Simulation summary

Calculations on an O vacancy (charge +1; the missing O was bonded to 1 In and 2 Zn; nearest metals Zn at 1.9 Å, Zn at 2.0 Å, In at 2.7 Å, Ga at 3.6 Å and Zn at 3.6 Å) in amorphous InGaZnO4 generated with a cooling rate of 270 K/ps with DFT (r2SCAN) (remark: not checked against measurements; a learned potential made the glass; this form is never the stable one in HSE06) yield a standard deviation of the full EPR spectrum due to In, Ga and H hyperfine splittings of 11.6 mT, a residual In, Ga and H hyperfine-induced ESR width without the dominant nucleus (SD of the full spectrum about its centre) of 9.5 mT and a spin participation ratio (as a fraction of a cell of about 170 atoms) of 0.052.